{"compound": "tetragonal Li4BaP2", "space_group": "I41/amd, tetragonal", "system": "neutral P self-interstitial, 28-atom cell", "method": "DFT-PBEsol", "maximum atomic displacement in the host lattice [Å]": 2.259}
{"compound": "monoclinic ordered Ge0.75Si0.25O2", "space_group": "P2/m, monoclinic", "system": "neutral vacancy on the Ge sublattice (site 2 of 2), 48-atom cell", "method": "DFT-r2SCAN", "net spin magnetic moment per cell [Bohr magnetons]": 4, "max. atomic spin moment ms [Bohr magnetons]": 0.661}
{"compound": "hexagonal Ti4InAlC2", "space_group": "P-6m2, hexagonal", "system": "N atom occupying a C lattice site, 1 in 8", "method": "DFT-PBEsol", "substitutional energy [eV]": -2.25}
{"compound": "TiTaAl6", "space_group": "Cmmm", "system": "neutral Ti-on-Ta antisite, 32-atom cell", "method": "DFT (LDA)", "D(E) averaged from about 0.4 eV below to about 0.4 eV above EF [states/eV per atom]": 0.356}
{"compound": "TlInN2", "space_group": "P3m1", "system": "neutral Tl-on-In antisite (site 2 of 2), 32-atom cell, from the pure elements", "method": "DFT-PBE", "remark": "doubtful: it includes the strain energy of another functional's geometry", "E_f [eV]": 1.86}
{"compound": "tetragonal ScHfAg2", "space_group": "P4/mmm, tetragonal", "method": "LAK", "calculated VBM–CBM gap [eV]": 0.00}
{"compound": "trigonal ordered Ga0.5Al0.5As", "space_group": "P3m1, trigonal", "system": "Zn atom occupying a Ga lattice site (site 2 of 3), 1 in 9", "method": "PET-OMat-S (machine-learned potential)", "substitutional energy [eV]": 0.51}
{"compound": "honeycomb sodium iridate", "method": "MS2", "remark": "doubtful: it includes the strain energy of another functional's geometry", "formation energy from the elements [eV/atom]": -1.28}
{"compound": "antifluorite rubidium sulphide", "system": "I atom occupying a S lattice site, 6.25% I", "method": "DFT (LDA)", "remark": "doubtful: the moment doesn't fit the electron count, so bands are partly filled on this k-mesh", "net spin magnetic moment per cell [Bohr magnetons]": 0.669, "max. atomic spin moment ms [Bohr magnetons]": 0.031}
{"compound": "orthorhombic KLaSiCO6", "space_group": "Pmn21, orthorhombic", "method": "DFT-PBEsol", "average distance d_avg from Si to the 3 nearest atoms [Å]": 1.576}
{"compound": "orthorhombic FeCoB(110) slab", "space_group": "Fmmm, orthorhombic", "system": "5.4 Å film", "method": "DFT-PBEsol", "D(E) averaged from about 0.2 eV below to about 0.2 eV above EF [states/eV per atom]": 0.901, "spin polarization ratio near the Fermi energy [%]": -47.51, "max. atomic spin moment ms [Bohr magnetons]": 2.666}
{"compound": "ReMoW2S8", "system": "neutral S-on-W antisite in a sheet, 36-atom cell", "method": "DFT-PBEsol", "D(E) averaged from about 0.4 eV below to about 0.4 eV above EF [states/eV per atom]": 0.141}
{"compound": "Sc2Te3", "space_group": "R-3m", "system": "neutral Sc vacancy, 35-atom cell, Te-rich", "method": "MACE-MPA-0+D3(BJ) (machine-learned potential)", "E_f [eV]": 0.92}
{"compound": "trigonal In2CS", "space_group": "P3m1, trigonal", "system": "neutral S on the In site (4-fold site), 36-atom cell", "method": "DFT-r2SCAN", "calculated highest occupied to lowest unoccupied eigenvalue gap [eV]": 0.000}
{"compound": "cubic ordered Ta0.5Nb0.5", "space_group": "Pm-3m, cubic", "method": "vdW-DF-cx", "K0 [GPa]": 198}
{"compound": "GaAl5P6", "space_group": "Cm", "method": "SCAN", "calculated largest gap near EF [eV]": 2.165, "calculated highest occupied to lowest unoccupied eigenvalue gap [eV]": 2.165}
{"compound": "alpha-tin(001) slab", "space_group": "Fd-3m, cubic", "system": "9.8 Å film, hydrogen-capped", "method": "DFT-PBEsol", "ionization potential (IP) [eV]": 4.78}
{"compound": "chalcopyrite CuAlS2", "space_group": "I-42d", "system": "(110) surface, 7.4 Å film", "method": "DFT-PBE", "remark": "doubtful: it includes the strain energy of another functional's geometry", "E_surf [J m-2]": 0.49}
{"compound": "tetragonal CoCuAl2", "space_group": "P4/mmm, tetragonal", "method": "DFT-PBEsol", "lattice parameter a [Å]": 2.835, "c [Å]": 5.976, "crystal density [g cm⁻³]": 6.103, "mean nearest-neighbour distance [Å]": 2.474, "minimum interatomic distance [Å]": 2.447}
{"compound": "Ti8Si7Ge", "space_group": "C2/m", "system": "neutral H interstitial, 32-atom cell, from the pure elements", "method": "SevenNet-l3i5 (machine-learned potential)", "remark": "doubtful: it relaxed to a cell whose proportions differ from the given one's by over 8%", "E_f [eV]": -0.60}
{"compound": "ReSSe", "space_group": "R3m", "method": "PBE+D3(BJ)", "lattice parameter a [Å]": 3.128, "c [Å]": 18.88, "crystal density [g cm⁻³]": 9.256, "mean nearest-neighbour distance [Å]": 2.435, "average distance d_avg from Re to the 6 nearest atoms [Å]": 2.472}
{"compound": "rock-salt indium(III) nitride(001) slab", "system": "4.7 Å film", "method": "DFT-PBE", "remark": "doubtful: it includes the strain energy of another functional's geometry", "E_surf [J m-2]": 0.66}
{"compound": "monoclinic Ti5Nb(010) slab", "space_group": "Cm, monoclinic", "system": "7.1 Å film", "method": "DFT-PBE", "D(E) averaged from about 0.2 eV below to about 0.2 eV above EF [states/eV per atom]": 1.413}
{"compound": "tetragonal VNbO4(100) slab", "space_group": "I-4m2, tetragonal", "system": "3.9 Å film", "method": "PET-OMat-S (machine-learned potential)", "E_surf [J m-2]": 0.56}
{"compound": "Al2AsP", "space_group": "Pmc21", "method": "RPBE", "remark": "doubtful: it includes the strain energy of another functional's geometry", "excess enthalpy over a mechanical mixture of P63mc AlAs and P63mc AlP [meV atom⁻¹]": 5.191}
{"compound": "SrSbSe3", "space_group": "R-3", "system": "sheet, 1 layer", "method": "PET-OMat-S+D3(BJ) (machine-learned potential)", "cleavage energy Ecl [J m-2]": 0.27}
{"compound": "orthorhombic ordered Si0.5Ge0.5O2(010) slab", "space_group": "Cmmm, orthorhombic", "system": "9.3 Å film", "method": "DFT-PBE", "ionization potential (IP) [eV]": 7.53}
{"compound": "rhombohedral HgZrS3", "space_group": "R-3c, rhombohedral", "method": "DFT-PBEsol", "me* [mₑ]": 0.33}
{"compound": "cubic gadolinium mononitride", "space_group": "Fm-3m, cubic", "method": "DFT (LDA)", "lattice parameter a [Å]": 4.888, "crystal density [g cm⁻³]": 9.743, "mean nearest-neighbour distance [Å]": 2.444, "minimum interatomic distance [Å]": 2.444, "lab value": "a = 4.999 Å, density = 9.1 g/cm³ (cubic, 298 K)"}
{"compound": "hexagonal copper(I) hydride", "space_group": "P63mc, hexagonal", "system": "neutral O interstitial defect, 48-atom cell, Cu-rich", "method": "vdW-DF2", "remark": "doubtful: it includes the strain energy of another functional's geometry", "E_f [eV]": 0.05}
{"compound": "orthorhombic In5Ga2AlSb8", "space_group": "Amm2, orthorhombic", "system": "neutral Ga on the Sb site (next to 2 Ga and 2 In), 32-atom cell, from the pure elements", "method": "DFT-r2SCAN", "E_f [eV]": 1.45}
{"compound": "hexagonal molybdenum diboride", "space_group": "P63/mmc, hexagonal", "system": "neutral vacancy on the B sublattice (site 3 of 3), 48-atom cell", "method": "DFT-r2SCAN", "mean outward displacement of first-shell atoms from the defect site [Å]": -0.068, "maximum atomic displacement in the host lattice [Å]": 0.068}